Calculated properties

Crystal; Space group; Case; Functional; Remark; Result; lab value
ScMnGe; P-62m; -; DFT (r2SCAN); without LO-TO splitting; highest zone-center phonon frequency 261 cm⁻¹; -
brownmillerite Sr2MnGaO5; -; -; hybrid DFT (HSE06); -; "electronic permittivity 3.96; refractive index 1.99; birefringence 0.089; reflectance below the gap 0.109; electronic polarisability 14.2 Å³ per formula unit"; -
cubic struvite analogue CsMgAsO4·6H2O; -; holes; HSE06+SOC; The holes are so heavy that they may hop rather than move in bands, which the calculation assumes; "highest power factor over relaxation time (300 K) 16 ×10¹⁰ W/(m K² s); highest power factor over relaxation time (600 K) 17 ×10¹⁰ W/(m K² s); highest power factor over relaxation time (900 K) 15 ×10¹⁰ W/(m K² s)"; -
MnVF4; P2_1/c; -; r2SCAN+U; -; "vibrational free energy (50 K) 49 meV/atom; vibrational free energy (100 K) 47 meV/atom; vibrational free energy (200 K) 35 meV/atom; vibrational free energy (298 K) 14 meV/atom; vibrational free energy (600 K) -89 meV/atom; vibrational free energy (1000 K) -283 meV/atom"; -
Al6Ge5; R-3c; holes; r2SCAN+SOC; The undoped crystal's own electrons and holes change the coefficient by 10 μV/K or more up to 10¹⁸ per cm³ at 600 K and up to 10¹⁹ at 900 K, and the second set's often at heavier doping and lower temperature too. Those values, of which some even have their sign reversed, hang on the gap, and on giving electrons and holes the same relaxation time. r2SCAN usually makes a gap too narrow. HSE06 gives these bands a gap of 0.78 eV; "Seebeck coefficient at 900 K (doping 1e+18 per cm³) -42 μV/K; Seebeck coefficient at 900 K (doping 1e+19 per cm³) 327 μV/K; Seebeck coefficient at 900 K (doping 1e+20 per cm³) 277 μV/K; Seebeck coefficient at 900 K (doping 1e+21 per cm³) 146 μV/K"; -
alpha-B2O3; P3121; -; DFT (r2SCAN); -; "highest mode slope -0.6 cm-1/GPa; highest mode Gruneisen parameter -0.02; least Gruneisen parameter of modes from 50 cm-1 -0.53; bulk modulus 43 GPa"; B2O3 (amorphous, glass): bulk modulus 14.2 GPa (ultrasonic)
ZnCl2; Pna21; -; r2SCAN+rVV10 and r2SCAN; -; "electron Frohlich coupling 2.18; electron polaron binding 60 meV; electron polaron mass 0.66 m_e; hole Frohlich coupling 4.61; hole polaron binding 132 meV; mean longitudinal polar phonon 27 meV"; -
Bi4Te3S3; R3m; -; r2SCAN+SOC; The undoped crystal's own electrons and holes change the coefficient by 10 μV/K or more up to 10¹⁹ per cm³ at 300 K, up to 10²⁰ at 600 K and up to 10²⁰ at 900 K, and the second set's often at heavier doping and lower temperature too. Those values, of which some even have their sign reversed, hang on the gap, and on giving electrons and holes the same relaxation time. r2SCAN usually makes a gap too narrow. HSE06 gives these bands a gap of 0.03 eV; "undoped Seebeck coefficient with scattering by density of states (300 K) -75 μV/K; undoped Seebeck coefficient with scattering by density of states (600 K) -90 μV/K; undoped Seebeck coefficient with scattering by density of states (900 K) -102 μV/K"; -
Ba3GeTe4; Pmn21; -; r2SCAN+rVV10; has imaginary modes; "most imaginary phonon frequency -37 cm-1; highest phonon frequency 170 cm-1; highest longitudinal phonon frequency at gamma 170 cm-1"; -
HgC4N2H4Br2; C2/m; mobile electrons; r2SCAN+SOC; -; "Seebeck coefficient at 900 K (doping 1e+18 per cm³) -711 μV/K; Seebeck coefficient at 900 K (doping 1e+19 per cm³) -513 μV/K; Seebeck coefficient at 900 K (doping 1e+20 per cm³) -316 μV/K; Seebeck coefficient at 900 K (doping 1e+21 per cm³) -131 μV/K"; -
Ba3Ta2VO9; P-3m1; -; r2SCAN+U; -; isochoric specific heat at 298 K 0.312 J/(g K); -
WCoP2; P6_3/mmc; -; PBEsol+SOC; -; "plasma energy 4.4 eV; root mean square Fermi speed 0.45 ×10⁶ m/s; states of both spins at Fermi level 0.48 per eV per atom; electron phonon coupling lambda 0.45; transport electron phonon coupling 0.48; phonon energy below which half of the transport coupling lies 17 meV"; -
La2SnO5; Pbam; holes; r2SCAN+SOC; -; "Seebeck coefficient at 600 K (doping 1e+18 per cm³) 740 μV/K; Seebeck coefficient at 600 K (doping 1e+19 per cm³) 541 μV/K; Seebeck coefficient at 600 K (doping 1e+20 per cm³) 345 μV/K; Seebeck coefficient at 600 K (doping 1e+21 per cm³) 160 μV/K"; -
gallium(III) telluride; Imm2; -; r2SCAN+rVV10; -; volume 31 Å³ per atom; -
Re2SbO6; C2/c; -; HSE06+SOC; -; "undoped conductivity over relaxation time (third, 300 K) 7.5 ×10¹⁸ per Ω m s; undoped conductivity over relaxation time (third, 600 K) 7.9 ×10¹⁸ per Ω m s; undoped conductivity over relaxation time (third, 900 K) 8.2 ×10¹⁸ per Ω m s"; -
CaAl12O19; P63/mmc; O 1s core level, reference: IrO2, in space group 136; DFT (r2SCAN); -; "binding energy from the valence band top 529.43 eV; binding energy shift -0.57 eV; initial state part of the shift -3.30 eV; screening part of the shift 2.73 eV"; -